{"formula": "HgZnTe2", "sg": "P3m1", "case": "on the lattice of CdZnTe2", "xc": "SevenNet-l3i5 (machine-learned potential)", "lowest zone-centre optic mode frequency (negative when imaginary) [cm⁻¹]": 27.23}
{"formula": "Mg2CdZn3O6", "sg": "Cm", "case": "-2.25% uniaxial strain along [001]", "xc": "r²SCAN", "lowest zone-centre optic mode frequency (negative when imaginary) [cm⁻¹]": 62.57, "mean electronic dielectric constant ε_∞": 3.876, "direction-averaged n(0)": 1.969}
{"formula": "ordered Mg0.5Hg0.5Se", "sg": "R3m", "xc": "r²SCAN", "lowest zone-centre optic mode frequency (negative when imaginary) [cm⁻¹]": 33.18}
{"formula": "tungsten disulphide", "case": "isolated sheet, +1.5% biaxial strain in its plane", "xc": "Stillinger-Weber (force field)", "lowest zone-centre optic mode frequency (negative when imaginary) [cm⁻¹]": 276.2}
{"formula": "ordered Sn0.25Si0.75O2", "sg": "Immm", "xc": "SevenNet-l3i5 (machine-learned potential)", "lowest zone-centre optic mode frequency (negative when imaginary) [cm⁻¹]": 87.07}
{"formula": "Mg4MnN4", "sg": "P-43m", "xc": "PET-OMat-S (machine-learned potential)", "lowest zone-centre optic mode frequency (negative when imaginary) [cm⁻¹]": 143.4}
{"formula": "lithium indium oxide", "sg": "Cmmm", "xc": "SevenNet-l3i5 (machine-learned potential)", "lowest zone-centre optic mode frequency (negative when imaginary) [cm⁻¹]": 56.28}
{"formula": "tetragonal WSi2", "sg": "I4/mmm", "case": "-2.25% uniaxial strain along [100]", "xc": "PET-OMAD-S (machine-learned potential)", "lowest zone-centre optic mode frequency (negative when imaginary) [cm⁻¹]": 265.2}
{"formula": "ordered AlSe0.5S0.5", "sg": "P-6m2", "xc": "PBE+D3(BJ)", "lowest zone-centre optic mode frequency (negative when imaginary) [cm⁻¹]": 25.34, "mean electronic dielectric constant ε_∞": 6.418}
{"formula": "Fe4CoNi3", "sg": "I4/mmm", "xc": "SevenNet-0 (machine-learned potential)", "lowest zone-centre optic mode frequency (negative when imaginary) [cm⁻¹]": 89.67}
{"formula": "nickel disilicide", "sg": "Fm-3m", "xc": "GGA-PBEsol", "lowest zone-centre optic mode frequency (negative when imaginary) [cm⁻¹]": 310.1}
{"formula": "C15 TaV2", "sg": "Fd-3m", "xc": "r²SCAN", "lowest zone-centre optic mode frequency (negative when imaginary) [cm⁻¹]": 148.2}
{"formula": "PbCl2", "case": "sheet, +1.5% biaxial strain in its plane", "xc": "PET-OMat-S (machine-learned potential)", "lowest zone-centre optic mode frequency (negative when imaginary) [cm⁻¹]": 64.72}
{"formula": "titanium monosilicide", "sg": "Cmmm", "case": "+1% uniaxial strain along [010]", "xc": "MACE-MPA-0 (machine-learned potential)", "lowest zone-centre optic mode frequency (negative when imaginary) [cm⁻¹]": 141.8}
{"formula": "InScNAs", "sg": "P3m1", "xc": "PET-OMAD-S (machine-learned potential)", "lowest zone-centre optic mode frequency (negative when imaginary) [cm⁻¹]": 70.54}
{"formula": "bismoclite (bismuth chloride oxide)", "case": "at 2 GPa", "xc": "PBE+D3(BJ)", "lowest zone-centre optic mode frequency (negative when imaginary) [cm⁻¹]": 73.88, "mean electronic dielectric constant ε_∞": 6.289}
{"formula": "Sn2GeSi", "sg": "P-4m2", "xc": "PBE+D3", "lowest zone-centre optic mode frequency (negative when imaginary) [cm⁻¹]": 57.59}
{"formula": "LiCd5O3F5", "sg": "R3m", "xc": "SevenNet-l3i5+D3(BJ) (machine-learned potential)", "lowest zone-centre optic mode frequency (negative when imaginary) [cm⁻¹]": 42.60}
{"formula": "alpha-lithium gallium oxide", "case": "-1.5% uniaxial strain along [0001], other dimensions held", "xc": "GGA-PBEsol", "lowest zone-centre optic mode frequency (negative when imaginary) [cm⁻¹]": 230.9}
{"formula": "CuAl", "sg": "P-6m2", "xc": "LDA", "lowest zone-centre optic mode frequency (negative when imaginary) [cm⁻¹]": 182.6}
{"formula": "ZrSiN2O", "sg": "Cc", "xc": "GGA-PBE", "lowest zone-centre optic mode frequency (negative when imaginary) [cm⁻¹]": 122.9, "mean electronic dielectric constant ε_∞": 4.364, "direction-averaged n(0)": 2.089}
{"formula": "PdNi3Ge2Si2", "sg": "Pm", "xc": "PET-OMat-S (machine-learned potential)", "lowest zone-centre optic mode frequency (negative when imaginary) [cm⁻¹]": 112.1}
{"formula": "Li2PbSn", "sg": "P4/mmm", "xc": "vdW-DF-cx", "lowest zone-centre optic mode frequency (negative when imaginary) [cm⁻¹]": 22.92}
{"formula": "ZrGa2-type TiAl2", "case": "-2.4% uniaxial strain along [100]", "xc": "MEAM (force field)", "lowest zone-centre optic mode frequency (negative when imaginary) [cm⁻¹]": 192.2}
{"formula": "HfGe2SiO8", "sg": "P3", "xc": "SevenNet-l3i5 (machine-learned potential)", "lowest zone-centre optic mode frequency (negative when imaginary) [cm⁻¹]": -43.81}
{"formula": "Ag3Zn3Sn2", "sg": "Pmm2", "xc": "PET-OMAD-S (machine-learned potential)", "lowest zone-centre optic mode frequency (negative when imaginary) [cm⁻¹]": 22.45}
{"formula": "SnZnO2", "sg": "P4mm", "xc": "rVV10", "lowest zone-centre optic mode frequency (negative when imaginary) [cm⁻¹]": 143.5}
{"formula": "ordered PbHf0.5Ti0.5S3", "sg": "Amm2", "xc": "PET-OMat-S (machine-learned potential)", "lowest zone-centre optic mode frequency (negative when imaginary) [cm⁻¹]": -29.25}
{"formula": "Zr3Se", "sg": "P6_322", "xc": "GGA-PBEsol", "lowest zone-centre optic mode frequency (negative when imaginary) [cm⁻¹]": -29.66}
{"formula": "HfWTi2O8", "sg": "Pmmm", "xc": "PET-OMat-S (machine-learned potential)", "lowest zone-centre optic mode frequency (negative when imaginary) [cm⁻¹]": -352.4}
{"formula": "Li2AgF6", "sg": "Cmmm", "xc": "SevenNet-0 (machine-learned potential)", "lowest zone-centre optic mode frequency (negative when imaginary) [cm⁻¹]": -34.37}
{"formula": "alpha-thallium metal", "xc": "GGA-PBE", "remark": "doubtful: the k-mesh, or the interpolation on it, may be too coarse", "lowest zone-centre optic mode frequency (negative when imaginary) [cm⁻¹]": 30.57}